First-principles data

Task: estimate the transition-state theory on r2SCAN+rVV10 result for the reaction O-[C2H6ClSi]* + Hf(NMe2)4 → O-Hf(NMe2)3* + [C2H6ClSi]NMe2 (Hf(NMe2)4 = tetrakis(dimethylamido)hafnium) at a full inhibitor layer of dichlorodimethylsilane (bound by SiMe2Cl2 + H* → SiC2H6Cl* + HCl; 3.3 per nm²), less one molecule per cell, on amorphous HfO$_2$ surface with an OH density of 6.7 nm⁻² (in-plane cell area 1.19 nm², pressure of the gas 10 Pa) (remark: not checked against measurements; an unconfirmed saddle; one patch of a glass that a learned potential made; with estimated vibrations).
Answer: log10 of the prefactor of the reaction from the adsorbed state in s⁻¹ (250 °C) 8.7 and log10 of the rate constant of the reaction from the adsorbed state in s⁻¹ (250 °C) -7.9

Q: What does transition-state theory on r2SCAN+rVV10 give for HfCl4 adsorbed on a full inhibitor layer of butylsilane (bound by SiH3(nBu) → SiC4H11* + ½ H2; 4.7 per nm²), less one molecule per cell, on bare W(110) (1.48 nm² cell) (remark: not checked against measurements; the reference layer relaxed to a lower form; with estimated vibrations)?
A: The Arrhenius activation energy of molecular desorption (250 °C) is 0.53 eV, the log10 of the prefactor of molecular desorption in s⁻¹ (250 °C) is 16.5, the log10 of the rate constant of molecular desorption in s⁻¹ (150 °C) is 10.1, the log10 of the rate constant of molecular desorption in s⁻¹ (250 °C) is 11.3 and the log10 of the rate constant of molecular desorption in s⁻¹ (350 °C) is 12.1.

Q: What does r2SCAN+rVV10 give for H2O adsorbed on a full inhibitor layer of trimethoxy(phenyl)silane (bound by SiPh(OMe)3 + H* → SiC8H11O2* + CH4O; 2.1 per nm²) on amorphous SiO2 with 4.1 OH per nm² (1.45 nm² cell) (remark: this method missed its lab check on layers' densities and losses; one patch of a glass that a learned potential made; the slab has a lower form)?
A: The molecular adsorption energy (negative if bound) is -0.75 eV.

Task: estimate the r2SCAN+rVV10 result for the reaction C4H11O3Si* + H2 → Si(nBu)(OH)3 + H* at a full inhibitor layer of butyltrihydroxysilane (bound by Si(nBu)(OH)3 → SiC4H11O3* + ½ H2; 5.6 per nm²) on bare TiN(100) (1.78 nm² cell) (remark: this method missed its lab check on layers' densities and losses; a higher saddle may lie on the way).
Answer: activation barrier (from the adsorbed state) 2.85 eV and transition-state energy (relative to the separated reactants) 2.82 eV

Task: estimate the transition-state theory on rev-vdW-DF2//r2SCAN+rVV10 result for the reaction HfCl4 → HfCl3* + Cl* at a full inhibitor layer of FC6H4NH2 (bound by FC6H4NH2 → C6H5NF* + ½ H2; 5.4 per nm²), less one molecule per cell, on Cu (111), bare (in-plane cell area 1.48 nm², pressure of the gas 10 Pa) (remark: not checked against measurements; the inhibitors move aside, over an unknown barrier; the product can fall back, so it assumes a further step that takes 1 s; the top may be a constrained point on the way into the layer; with estimated vibrations).
Answer: log10 of the net rate per site in s⁻¹, ignoring competing reactions (150 °C) -19.8, log10 of the net rate per site in s⁻¹, ignoring competing reactions (250 °C) -18.3 and log10 of the net rate per site in s⁻¹, ignoring competing reactions (350 °C) -17.3

Task: estimate the transition-state theory on r2SCAN+rVV10 result for the reaction HfCl4 → HfCl3* + Cl* at a full inhibitor layer of trimethoxy(propyl)silane (bound by Si(nPr)(OMe)3 → SiC6H15O3* + ½ H2; 1.9 per nm²) on Ru (0001), bare (in-plane cell area 1.57 nm², pressure of the gas 10 Pa) (remark: not checked against measurements; from a constrained structure, not a true saddle; the inhibitors move aside, over an unknown barrier; the top may be a constrained point on the way into the layer; with estimated vibrations).
Answer: log10 of the net rate per site in s⁻¹, ignoring competing reactions (350 °C) 2.0